HSE06 run on monoclinic ZrO2 (space group P21/c), Ru on Zr's site, charge +2, spin 1, about C1 symmetry, nucleus: Zr with 7 O at 2.04 to 2.27 Å, 3.45 Å from the atom with the most spin (remark: hardly checked against measurements for such a metal; the ground state is unsure; the isotropic part lacks core polarization) finished: ⁹¹Zr anisotropic hyperfine coupling constant b (A∥ = a + 2b) = -1.06 MHz